DFT results

compound, symmetry, experiment, method, E_form [eV/atom]
Ga4Se3S, P63/mmc, -, r²SCAN+rVV10, -0.70
RbTaS2, P63/mmc, -, r²SCAN+rVV10, -1.31
Na₂ZnSnO₄, #82, -, r²SCAN+rVV10, -1.75
V₂Mo₂Fe₂Si₅, #72, -, r2SCAN, -0.41
YSb, #63, "YSb (NaCl type, Fm-3m): formation enthalpy = -53 kcal/mol, or -1.15 eV/atom", PBEsol, -1.06
Tl2SiF6, P63mc, -, r²SCAN+rVV10, -2.90
AcBi₂, #63, -, r²SCAN+rVV10, -0.84
LiAgTiO₃, #15, -, HSE06, -2.00